Computed values

| crystal | symmetry | system | method | remark | result |
|---|---|---|---|---|---|
| surface reaction RuCl4(ads) + Al(ads) → RuCl3(ads) + AlCl(ads) on Ru(0001) | - | - | optB88-vdW//rev-vdW-DF2 | the same calculation in rev-vdW-DF2 missed its lab check; further bonds break past the saddle | activation barrier with respect to the separately adsorbed reactants 0.28 eV |
| a-SiO$_2$ (4.1 Si-CH$_3$/nm²) | - | etch step (*O)3Si(CH3) + HF(g) + HF(g) → (*O)2SiF(CH3) + *OH + HF(g) (HF breaking the Si-O back bond, with a second HF as the proton's relay), scission of the 1.62 Å bond at the Si with starting bonds Si-O 1.62, 1.64, 1.67 Å and Si-C 1.85 Å, in-plane cell area 1.45 nm² | transition-state theory on HSE06-D3(BJ)//r2SCAN+rVV10 | r2SCAN+rVV10 missed its lab check on barriers; may include the release of crowding strain; one patch of a glass that a learned potential made; one site of one small amorphous model | log10 of the rate constant in s⁻¹ for reaction from the adsorbed state at 25 °C -2.8; log10 of the rate constant in s⁻¹ for reaction from the adsorbed state at 250 °C 3.0; log10 of the rate constant in s⁻¹ for reaction from the adsorbed state at 600 °C 6.1 |
| slab model of the monoclinic ZrO$_2$ ($\bar{1}$11) surface (P21/c, free-standing, 6 cation layers) | - | 2×1 surface cell, no adsorbates | r2SCAN+rVV10 | not checked against measurements | average nearest-neighbour bond length in cation plane 1 counted inwards from the surface (mean of upper and lower faces) 2.123 Å; average nearest-neighbour bond length in cation plane 2 counted inwards from the surface (mean of upper and lower faces) 2.143 Å; average nearest-neighbour bond length in cation plane 3 counted inwards from the surface (mean of upper and lower faces) 2.143 Å |
| gaseous CoMe(CO)3 | - | name: tricarbonyl(methyl)cobalt | r2SCAN-D4//ωB97X-D3(BJ) | not checked against measurements | E(neutral) − E(anion) at the anion's equilibrium geometry 2.55 eV |
| slab model of the monoclinic HfO$_2$ (110) surface (P21/c, free-standing, 8 cation layers) | - | biaxial strain ε = -1.5%, bare surfaces | one-shot HSE06 on r2SCAN+rVV10 orbitals and geometries | not checked against measurements | surface energy σ (mean of both faces, relative to the equally strained crystal) 1.6 J/m2; formation energy from unstrained monoclinic (P21/c) bulk 476.5 meV per cation; total energy of the uncleaved crystal at matching strain relative to that of undeformed monoclinic bulk (space group P21/c) 25.0 meV per cation |
| C–C bond cleavage in C2* to give 2 C* on Co(0001) | - | - | harmonic transition-state theory on r2SCAN+rVV10//rev-vdW-DF2 | the same calculation in rev-vdW-DF2 missed its lab check on barriers; its magnetic state may differ from rev-vdW-DF2's | log10 of the forward rate coefficient in s⁻¹ at 200 °C -9.4; log10 of the forward rate coefficient in s⁻¹ at 300 °C -5.5; log10 of the forward rate coefficient in s⁻¹ at 400 °C -2.7; lg(k$_{rev}$/s⁻¹) at 300 °C, site-normalised, unit coverages 5.9 |
| thermal ALD of NbSi2 on Si-terminated NbSi2(10-12) from NbH3Cp2, then SiH3Cl | - | doses: 10 Pa for 2 s then 100 Pa for 10 s, with 5 s purges | a mean-field microkinetic model on optB88-vdW//rev-vdW-DF2 (worse than guessing on published processes) | this model missed its lab check; the model has no sink for the precursor's carbon, so any that stays limits growth; saturation is unsure, as dense layers rebuild the surface; no growth of NbSi2, with solid SiC favoured; that may be false, as this functional puts deposition too far uphill | net Nb growth per cycle at 100 °C 0.00 atoms/nm²; net Si growth per cycle at 100 °C 0.00 atoms/nm²; net Nb growth per cycle at 200 °C 0.00 atoms/nm²; net Si growth per cycle at 200 °C 0.00 atoms/nm²; net Nb growth per cycle at 300 °C 0.00 atoms/nm²; net Si growth per cycle at 300 °C 0.00 atoms/nm² |
| clean C54-TiSi$_2$(001) | - | MoCl5 adsorbed on a full inhibitor layer of (dimethylamino)trimethylsilane (bound by SiMe3(NMe2) → SiC3H9* + C2H6N*; 1.3 per nm²), 1.57 nm² of surface per supercell | transition-state theory on rev-vdW-DF2//r2SCAN+rVV10 | not checked against measurements; the slab has a lower form; with estimated vibrations | molecular desorption activation energy from the local Arrhenius slope at 400 °C 6.34 eV; log10 of the first-order rate constant for molecular desorption in s⁻¹ at 250 °C -41.7; log10 of the first-order rate constant for molecular desorption in s⁻¹ at 400 °C -28.1; log10 of the first-order rate constant for molecular desorption in s⁻¹ at 550 °C -19.5 |
| the gas-phase dissociation TiCl(OH)3 → Ti(OH)3 + Cl | - | - | r2SCAN-D4//ωB97X-D3(BJ) | not checked against measurements | 0 K bond dissociation energy 4.50 eV |
| free-standing TiO$_2$ in the rutile structure (P42/mnm, (101) slab, thickness = 6 cation layers) | - | 2×1 supercell, 1 H$_2$O adsorbed on each surface per 50 Å² cell | r2SCAN on r2SCAN+rVV10 geometries | not checked against measurements; sensitive to the arrangement of H | magnitude of the vacuum-level offset between the two faces 0.01 eV |
| the gas-phase reaction Ru(tmm)(CO)2 + Si(OH)(CH3)(OSiH3)2 → RuH(OSi(CH3)(OSiH3)2)(tmm)(CO)2 | - | second reactant: a molecular model of a silanol beside a methyl; surface modeled: a low-k organosilicate; tmm: trimethylenemethane | ωB97M-V//ωB97X-D3(BJ) | not checked against measurements; the saddle lies below the product | activation enthalpy at 298 K relative to the separated reactants on the singlet surface 69.5 kJ/mol |
| amorphous In-Ga-Zn oxide (In:Ga:Zn = 10:1:1) | - | O atom (bonded to 2 In and 1 Ga; 2.28 Å from the defect) at interstitial H (charge +1; as a hydroxyl; nearest metals In at 2.5 Å, In at 2.7 Å, Ga at 2.7 Å, In at 2.8 Å and In at 2.9 Å) | HSE06 on r2SCAN geometries | such values missed their lab check; a learned potential made the glass; includes a lasting rearrangement of the glass | C_Q (e²qQ/h) of ¹⁷O 5.25 MHz |
| GaN(0001) surface with 75% of the surface Ga sites terminated by NH$_2$ and 25% by NH$_3$ | - | band of the umbrella of NH3 bonded to Ga (3 modes per cell), computational cell 1.0 nm² in area | PBEsol | not checked against measurements; the slab has an unscreened polarization field | absolute IR intensity A per cell (E-field perpendicular to the surface) 95 km/mol |
| RuAl | Pm-3m | randomly placed Mo atoms on Al sites, 6.1 per 100 lattice sites, or 12% of the Al sites | PBEsol | - | ρ$_{calc}$ 8.48 g/cm^3; volume change relative to the perfect crystal with the same number of lattice sites (uncertainty at least 0.5 percentage points) 1.3 % |
| electron-induced cleavage of a free Si$_3$H$_8$ molecule into neutral Si$_2$H$_5$, the SiH$_3$⁺ fragment ion and 2 outgoing electrons | - | - | B2GP-PLYP-D3(BJ)//ωB97X-D3(BJ) | not checked against measurements | 0 K thermochemical threshold energy 11.17 eV |
| tetragonal (P42/nmc) HfO2 with Y on 12.5% of the cation sites and Ta on 12.5% of the cation sites | - | stress-free, one quasi-random Hf24Y4Ta4O64 cell | r2SCAN | not checked against measurements | short lattice constant of the pseudocubic cell 5.094 Å; intermediate pseudocubic lattice constant 5.107 Å; long-axis lattice parameter of the pseudocubic cell 5.190 Å |
| a-InGaZnO$_4$ at a low density of 5.24 g/cm³ | - | H atom (neighbours Zn at 1.69 Å (which has 3 O), Zn at 1.81 Å (4 O); nearest O at 2.65 and 2.85 Å) at interstitial H (charge -1; as H on metal; nearest metals Zn at 1.7 Å, Zn at 1.8 Å, In at 3.1 Å, In at 3.4 Å and Zn at 3.7 Å) | r2SCAN | such values missed their lab check, which had only other elements; a learned potential made the glass; the structure isn't a minimum in HSE06; usually not the lowest form at this charge; includes a lasting rearrangement of the glass | ²H quadrupolar coupling constant (C_Q) 0.064 MHz; asymmetry parameter of the nuclear quadrupole interaction 0.10 |
| amorphous Al$_2$O$_3$ with 7.2 F atoms/nm² | - | N atom (bonded to 2 C and Si, and to Al of the surface) of intact adsorbed SiH3(NiPr2), areal coverage of 0.90 per square nanometer | HSE06 ΔSCF on r2SCAN+rVV10 geometries | its lab check passed, but had no case like this; one small patch, and a learned potential made the glass; the surface is metastable, as it has a lower form; a bond of the surface opens | binding energy E$_b$ of the nitrogen 1s level with respect to the vacuum level of the surface without adsorbates (calibrated to one measured line) 406.06 eV |
| La-doped monoclinic Hf$_{0.5}$Zr$_{0.5}$O$_2$ (P21/c) with La on 6.25% of cation sites and charge-compensating vacancies on 1.56% of O sites | - | +1% biaxial strain relative to the polar phase's (001) plane, lowest-energy orientation for this phase, one Hf$_{15}$Zr$_{15}$La$_2$O$_{63}$ SQS cell | PBEsol | not checked against measurements | short lattice constant of the pseudocubic cell 5.111 Å; intermediate pseudocubic lattice constant 5.252 Å; long-axis lattice parameter of the pseudocubic cell 5.324 Å |
| TiN(111) slab capped by a complete O plane in place of the next N plane, with one O–H bond per three capping O atoms | - | O atom (in HO2; bonded to O, and to Ti of the surface) of reacted O2 (turned into HO2 (with H from the slab, on Ti)), areal coverage of 1.08 per square nanometer | PBEsol ΔSCF on r2SCAN+rVV10 geometries | its lab check passed, but had no case like this; an idealized termination; other products may be lower | O 1s core-level binding energy (CLBE, Fermi-level reference, aligned to one measured peak) 531.76 eV |
| Si(111), with one H on each top Si atom | - | surface Si atom (bonded to 3 Si, and to Mo of the adsorbate; level with the adsorbate-free surface's top heavy atom) beside the adsorbed product of the step Si-H* + MoO2Cl2 → Si-MoO2Cl* + HCl, coverage 0.87 per nm² | r2SCAN ΔSCF on r2SCAN+rVV10 geometries | its lab check passed, but had no case like this; the product may have lower forms | binding energy E$_b$ of the silicon 2p3/2 level with respect to the vacuum level of the surface without adsorbates (calibrated to one measured line) 103.99 eV; Si 2p3/2 BE shift from the substrate signal 0.00 eV; Si 2p3/2 core-level shift excluding final-state screening, relative to the same line of the substrate -0.05 eV; Si 2p3/2 XPS shift due to final-state effects, measured from the substrate's own peak 0.05 eV |
| Si vacancy near the pseudomorphic Si$_{0.75}$Ge$_{0.25}$/Si(001) interface | - | 0.7 Å from interface 1 on the Si$_{0.75}$Ge$_{0.25}$ side, at a site with 1 Ge and 3 Si nearest neighbours | HSE06 | one site in one model; this method missed its lab check | ε$_{vert}$(0→-1) − E$_{VBM}$(Si$_{0.75}$Ge$_{0.25}$) 0.66 eV; E$_{relax}$ after vertical transition (0 → -1) 0.18 eV; ε$_{vert}$(-1→0) − E$_{VBM}$(Si$_{0.75}$Ge$_{0.25}$) 0.31 eV; E$_{relax}$ after vertical transition (-1 → 0) 0.17 eV; mass-weighted displacement ΔQ between charge states 0 and -1 2.8 amu^½ Å |
| perovskite SrTiO$_3$ with 3 Sr replaced by Ba in a supercell of 4 formula units | - | lowest arrangement found, (001) film at -3% biaxial strain, space group P4mm, pseudocubic axes a ≤ b, single domain at 0 K and fixed strain | PBEsol | the same calculation in r2SCAN+rVV10 missed its lab check; for one orientation of the dopants; the cell is polar, so this may be a frozen ferroelectric's response; omits the quantum motion that keeps real SrTiO3 non-polar | directionally averaged static relative permittivity ε$_r$ 58.3; out-of-plane static dielectric constant 22.7; static k-value in the a direction 76.1; b-axis static dielectric constant 76.1; static dielectric constant along c 22.7 |
| gas-phase dissociative electron attachment e⁻ + MoCp(CO) → MoCp⁻ + CO | - | - | PBE0-D3(BJ)//ωB97X-D3(BJ) | not checked against measurements; a ground state's spin is unsure | 0 K thermochemical threshold energy 1.38 eV |
| gaseous Ta(NH2) | - | name: amidotantalum | binary-encounter-Bethe (BEB) theory on Hartree-Fock orbitals with an ωB97M-V threshold | not checked against measurements; its ionization threshold is unsure; Hartree-Fock's electronic state may differ from DFT's | 8 eV total electron ionisation (EI) cross-section 0.334 Å²; 10 eV total electron ionisation (EI) cross-section 1.47 Å²; 12 eV total electron ionisation (EI) cross-section 2.61 Å²; 15 eV total electron ionisation (EI) cross-section 4.09 Å²; 20 eV total electron ionisation (EI) cross-section 5.99 Å²; 30 eV total electron ionisation (EI) cross-section 8.01 Å² |
| amorphous In-Ga oxide (In:Ga = 1:2) | - | In atom (bonded to 5 O; 3.88 Å from the defect) at an O vacancy (charge +2; the missing O was bonded to 1 In and 2 Ga; nearest metals Ga at 1.8 Å, Ga at 2.2 Å, In at 2.7 Å, Ga at 3.5 Å and Ga at 3.5 Å) | r2SCAN | such values missed their lab check, which had only other elements; a learned potential made the glass; includes a lasting rearrangement of the glass | ¹¹⁵In NQCC (C_Q) -215 MHz; asymmetry parameter of the nuclear quadrupole interaction 0.79 |
| a-InZnO (In:Zn = 1:2) | - | O atom (bonded to 1 In and 3 Zn; 3.33 Å from the defect) at an O vacancy holding two H (charge +2; as one H on metal and a hydroxyl; the missing O was bonded to 2 In and 2 Zn; nearest metals Zn at 1.9 Å, In at 2.0 Å, In at 2.3 Å, Zn at 3.0 Å and Zn at 3.5 Å) | r2SCAN | such values missed their lab check; a learned potential made the glass | C_Q (e²qQ/h) of ¹⁷O 1.81 MHz; asymmetry parameter of the nuclear quadrupole interaction 0.09 |
| gas-phase dissociative ionization e⁻ + HfCp(OH)3 → Hf(OH)3⁺ + Cp + 2 e⁻ | - | - | ωB97M-V//ωB97X-D3(BJ) | not checked against measurements | 0 K thermochemical threshold energy 10.56 eV |
| (100) facet of δ-ZnCl$_2$ | - | reaction Zn(THF)* + 2 Cl* → Zn vacancy + ZnCl2(THF)(g) at a top Zn atom (originally bonded to 4 Cl), periodic surface cell, 1.82 nm² in area | rev-vdW-DF2//r2SCAN+rVV10 | not checked against measurements | ΔE$_{des}$ of the etch product 2.12 eV |
| adsorbed O atom on the bare (111) surface of platinum | - | surface concentration 0.94E14 cm-2 | rev-vdW-DF2 | the same calculation in r2SCAN+rVV10 missed its lab check | adsorption energy E$_{ads}$ (negative = exothermic) -4.39 eV; adsorption energy E$_{ads}$, with ½ E(O$_2$) as the adsorbate reference -1.31 eV |
| 2H-tungsten disulfide | - | point defect P$_{\mathrm{S}}$ | HSE06 | may be too deep; not checked against measurements | (0/-1) level relative to the valence band maximum 0.12 eV; (0/-1) level's depth below the conduction band minimum 1.47 eV |
| aluminum nitride | - | interstitial Pd (Pd$_{\mathrm{i}}$) diffusion, path: the lowest for long-range travel within one plane, charge 0 | HSE06 | not checked against measurements | diffusion barrier 1.13 eV; ΔV$_m$ (> 0 if the migration barrier rises under compression) 3.1 Å^3; rate of change of the diffusion barrier with equibiaxial tensile strain in the (001) plane -22 meV/%; lowest (signed) strain coefficient of the migration energy among orientations, under uniaxial tension along [100] -15 meV/%; (∂E$_m$/∂ε)_max over orientations, uniaxial stress along [100], tension positive -4 meV/% |